vdW-DF3-opt2 gives a film, in (001) orientation, of Au$_3$Cu$_2$ (approximately 13 Å in thickness, {111}-oriented with respect to the parent tetragonal axes) (remark: doubtful) a density of states within about 0.2 eV of the Fermi level of 0.309 states/eV per atom.